{"compound": "free pair of neutral sodium and gallium atoms", "system": "lowest electronic state found, relative to the separate atoms", "method": "scalar-relativistic PBE0", "remark": "not checked against measurements", "E_int at R = 0.45 Å [eV]": 926.0, "E_int at R = 0.5 Å [eV]": 681.6, "E_int at R = 0.6 Å [eV]": 395.1, "E_int at R = 0.7 Å [eV]": 243.0, "E_int at R = 0.8 Å [eV]": 147.0, "E_int at R = 0.9 Å [eV]": 88.77}
{"compound": "gas-phase reaction Mg(dmap)2 → Mg(dmap) + dmap", "system": "dmap: 1-dimethylamino-2-propoxo", "method": "PBE0-D3(BJ)", "Mg-O bond distance to the departing ligand in the reactant complex [Å]": 1.879, "Mg-N bond distance to the departing ligand in the reactant complex [Å]": 2.173, "total Wiberg-Mayer bond order to the dissociating ligand": 0.35, "Bader charge of the leaving ligand in the reactant [e]": -0.86, "electronic dissociation energy to unrelaxed fragments [kJ mol⁻¹]": 508}
{"compound": "gallium incorporated substitutionally at one lattice site 1.9 Å into ferromagnetic cobalt from its (0001) surface", "method": "rev-vdW-DF2", "remark": "this method missed its lab check on pure metals", "E_sub (Ga from GaH3(g) − 3/2 H2(g), Co to FM bulk Co) [eV]": -1.71, "segregation energy relative to the equivalent site 4.0 Å below the surface (negative if this site is favored) [eV]": 0.14}
{"compound": "Cu2O(100) with a bridging OH density of 5.6 nm⁻², as a model of the native oxide on Cu", "system": "reaction [C2H5O]* + MoCl5 → Cl* + [C2H5O]MoCl4 at a full inhibitor layer of ethanol (bound by EtOH + OH* → C2H5O* + H2O; 5.6 per nm²), less one molecule per cell,, 1.43 nm² cell", "method": "rev-vdW-DF2//r2SCAN+rVV10", "remark": "not checked against measurements; other bonds change too", "net reaction energy with reactants and products at infinite separation [eV]": -0.81}